Computed values

r2SCAN+rVV10 predicts that a shorted capacitor of polar (Pca21) Hf0.5Zr0.5O2 (001) between W(110) electrodes (8 cation planes thick, ordered alloy, bcc W strained to fit the film, abrupt single-domain model, polarization counted from cubic fluorite, with Y in place of all the outermost cations and 1/2 O removed for each outermost cation at its top interface, polarized toward the top interface) (remark: not checked against measurements) has an out-of-plane electric field in the film (negative when opposite to the polarization) of -2.0 MV/cm.